Computed values

Re25Ge4 (I-43m, No. 217); r2SCAN meta-GGA; mean atomic volume: 15.0 Å³ per atom
VSbO5 (Cc), (31-1) surface; r2SCAN+U (remark: with the H2O and NH3 split); relative energy of adsorption ΔEad(H2O) − ΔEad(NH3) at a surface metal or metalloid ion: -0.31 eV